At the PBEsol level, ScZrZn2 (Fm-3m) shows a volume of 17.9 A^3/atom.